Formula, Symmetry, System, Method, Remark, Result, experiment
ZrN, P63/mmc, "P substituting for N, 25% P", DFT-PBE, -, density of states within about 0.4 eV of the Fermi level 0.248 states/eV per atom, -
cubic Au3Pd, Fm-3m, -, PET-MAD-S 1.6 (machine-learned potential), -, volume 17.2 Å³/atom, -
rhombohedral Au2Li7N3, R-3m, -, DFT-PBE, -, bulk modulus 67 GPa, -
rhombohedral iron dichloride, R-3m, "freestanding sheet, 2 monolayers", DFT (LDA), -, work function 5.35 eV, -
WMoTe4, C2/m, "sheet, 1 layer", DFT (LDA), doubtful: it includes the strain energy of another functional's geometry, energy of formation -0.12 eV/atom, -
B4 magnesium monoxide(10-10) slab, -, t_film = 8.6 Å, DFT (LDA), doubtful: it includes the strain energy of another functional's geometry, surface energy 1.49 J/m2, MgO (Fm-3m): mean surface energy = 1 J/m² (298 K)
LiBaF3, Pm-3m, "Co substituting for Li, 1 in 8", DFT-PBEsol, doubtful, substitution energy 5.74 eV, -
tetragonal CaSrPCl(110) slab, P4/mmm, t_film = 15.2 Å, rSCAN, -, electron affinity 2.57 eV, -
orthorhombic MnSc2S3, Immm, -, DFT (r2SCAN), not the ground state, density of states within about 0.4 eV of the Fermi level 0.439 states/eV per atom; spin polarisation near the Fermi level -13.19 %; largest spin moment on one atom 4.190 μB, -
rhombohedral BiNbLi2O6, R-3, -, SevenNet-l3i5 (machine-learned potential), without LO-TO splitting, top optical phonon 724 cm-1, -
rhombohedral ordered AlP0.5As0.5(11-20) slab, R3m, t_film = 9.9 Å, PBE+D4, -, electron affinity 4.63 eV, -
trigonal MoSeTe, P3m1, "freestanding sheet, 1 monolayer", PBE+D3(BJ), doubtful, electron affinity 4.11 eV, -